First-principles data

formula & symmetry & method & optical reflectivity R at 450 nm [%] & optical reflectivity R at 550 nm [%] & optical reflectivity R at 633 nm [%] & optical reflectivity R at 650 nm [%] \\
\hline
calcium yttrium magnesium sulfide Ca$_{2}$YMgS$_{4}$ & P2/m & r2SCAN & 10 & 7 & 4 & 5 \\
Y$_{2}$CuGa$_{3}$ intermetallic & Pmm2 & r2SCAN & 42 & 45 & 55 & 56 \\
cobalt chromium oxide CoCrO$_{4}$ & I4$_{1}$md & r²SCAN+U & 26 & 19 & 17 & 19 \\
hafnium titanium carbide HfTi$_{3}$C$_{4}$ & Pm$\bar{3}$m & r2SCAN & 45 & 46 & 47 & 47 \\
Zr3Ni & P4/mmm & r2SCAN & 52 & 62 & 66 & 66 \\
YbMnO4 & I41/amd & r²SCAN+U & 19 & 20 & 17 & 17 \\
ZrPdIn$_{5}$ intermetallic & P4/mmm & r2SCAN & 57 & 58 & 57 & 58 \\
RhPdIn$_{2}$ intermetallic & P4/mmm & r2SCAN & 39 & 39 & 48 & 50 \\